Simulation summary

At the DFT-PBEsol level, a (001)-oriented slab of VB (about 9 Å thick, with W for the outermost V) shows a density of states within about 0.2 eV of the Fermi energy of 0.554 states/eV per atom.
According to DFT-PBE, the (001) facet of Ru2Al3 in #139 (7.2 Å film) has a mean NN distance of 2.534 angstrom, a film thickness (nucleus to nucleus) of 5.474 angstrom and a shortest interatomic contact of 2.496 angstrom.
According to DFT-r2SCAN, a silicon-for-gallium substitution (SiGa) (site 1 of 2) in GaAl2Sb3 in #156 (1 in 6) has a length of lattice vector a of 4.355 angstrom, a c-axis length of 21.46 angstrom, an average distance from the dopant site to its 4 nearest neighbors of 2.654 angstrom and a volumetric strain based on volume per atom of 0.166 %.
According to r²SCAN+D3(BJ), a neutral Cu interstitial in Mg3ICl5 in P31m (27-atom cell) has a largest atomic shift in the host crystal of 0.422 angstrom.
At the DFT-PBEsol level, the (010) facet of Sc2TiSiO7 in #8 (8.7 Å film) shows an ionisation energy of 6.4 eV.
According to SCAN, a neutral interstitial lithium atom (Li_{i}) in niningerite (MgS) (32-atom cell, S-rich) (remark: doubtful) has an E_form of 2.3 eV.
According to WC, Al4As2PSb in Cm (remark: doubtful: it includes the strain energy of another functional's geometry) has an E_form of -0.4 eV/atom.
According to DFT-PBE, the (11-20) facet of 3R-AgRhO2 (7.8 Å film) has a specific surface energy of 1.2 J m-2.
At the DFT (LDA) level, the (010) facet of VRuO4 in #14 (7.1 Å film) shows a mean NN distance of 1.831 angstrom, a film thickness (nucleus to nucleus) of 6.338 angstrom and a shortest interatomic contact of 1.696 angstrom.
According to PET-MAD-S 1.6+D3(BJ) (machine-learned potential), ordered Hf0.5Zr0.5Cl4 in #3 has an E_form of -2.2 eV/atom.
According to DFT-PBEsol, Nb substituting for Ta (site 1 of 2) in Ta2WMoSi8 in Cmm2 (16.7% Nb) has a density of states within about 0.4 eV of the Fermi energy of 0.244 states/eV per atom.
At the GFN1-xTB (tight binding) level, TaWMo2S8 in #156 (remark: doubtful: it relaxed to a cell whose proportions differ from the given one's by over 8%) shows an elastic stiffness c33 of 88.68 GPa, an elastic stiffness c44 of 7.11 GPa and a Poisson's ratio from the Hill-averaged bulk and shear moduli of 0.303.
At the MACE-MPA-0+D3(BJ) (machine-learned potential) level, a neutral Al vacancy in InAlPAs in P3m1 (36-atom cell, from the pure elements) shows an E_form of 3.1 eV.
At the DFT-PBEsol level, a neutral sulfur antisite on the selenium site (SSe) in a sheet of ordered GeS0.5Se0.5 (36-atom cell) shows a height difference Δz between the highest and lowest atoms of 2.561 angstrom, an avg. 1NN radial relaxation around the defect (+ outward, − inward) of -0.033 angstrom and a largest atomic shift in the host crystal of 0.095 angstrom.
At the SevenNet-l3i5 (machine-learned potential) level, the (100) surface of Ga3P2As in I-4m2 (7.8 Å film) shows a specific surface energy of 0.6 J m-2.
At the rVV10 level, the (010) facet of PbSnS2 in #38 (8.1 Å film) (remark: doubtful: it includes the strain energy of another functional's geometry) shows a specific surface energy of 0.5 J m-2.
At the DFT-r2SCAN level, Y4InCu3 in #229 shows a mass per unit volume of 6.077 g/cm3, a mean NN distance of 3.084 angstrom, a length of lattice vector a of 7.122 angstrom, an avg. distance from Cu to its 8 NNs of 3.084 angstrom and an avg. distance from In to its 8 NNs of 3.084 angstrom.
According to DFT-PBEsol, the (110) facet of HfW2CrN2 in #99 (8.6 Å film) (remark: doubtful) has a density of states within about 0.2 eV of the Fermi energy of 0.412 states/eV per atom.
According to DFT-PBEsol, a neutral H interstitial in InAlO3 in R3c (40-atom cell, from the pure elements) (remark: doubtful: it includes the strain energy of another functional's geometry) has an E_form of 1.6 eV.
At the DFT-PBE level, the (010) facet of PdNiSi2 in #11 (6.8 Å film) shows a density of states within about 0.2 eV of the Fermi energy of 0.437 states/eV per atom.
According to optB88-vdW, the (010) facet of Pb6SeS5 in #12 (19.2 Å film) (remark: doubtful: it includes the strain energy of another functional's geometry) has a specific surface energy of 0.6 J m-2.
Experiment gives undoped SiC (4H, P63mc) a band gap of 3.3 eV. At the LAK level, a boron-for-carbon substitution (BC) (site 5 of 5) in SiC in #156 (1 in 20) shows a calculated largest E_g near the Fermi energy of 1.806 eV and a calculated E_LUMO − E_HOMO of 0.000 eV.
At the DFT-r2SCAN level, a (110)-oriented slab of MnZnS2 (about 7 Å thick ({100} on the underlying cubic axes), with Sn for the outermost Mn) shows a work function φ of 3.9 eV.
At the DFT-PBEsol level, LiLaBi2 in #129 shows a density of states within about 0.2 eV of the Fermi energy of 0.311 states/eV per atom.